Computed values

Crystal	Case	Functional	Remark	Bader charge of Hf (ground state) [e]	Bader charge of Hf (with the core hole, counting its charge) [e]
amorphous HfO2 with 6.7 OH per nm²	surface Hf atom (bonded to 6 O, and to F of the adsorbate; 3.3 Å below the adsorbate-free surface's top heavy atom) beside intact adsorbed BF3, coverage 0.84 per nm²	r2SCAN on r2SCAN+rVV10 geometries	one small patch, and a learned potential made the glass; a bond of the surface opens	2.64	2.78